La2Y2Lu2O9 [P3m1, trigonal] by r²SCAN → lattice constant a 3.726 Å, cell length c 17.71 Å, crystal density 7.404 g cm⁻³, mean nearest-neighbour distance 2.300 Å, minimum distance from La to its nearest neighbors 2.274 Å, maximum distance from La to its first-shell neighbors 2.701 Å
HfMoCN [P3m1, trigonal], biaxially strained by +1.5% in the (0001) plane by GGA-PBEsol → lattice constant a 3.041 Å, cell length c 5.468 Å, crystal density 11.39 g cm⁻³, mean nearest-neighbour distance 2.197 Å, minimum distance from Mo to its nearest neighbors 2.160 Å, maximum distance from Mo to its first-shell neighbors 2.199 Å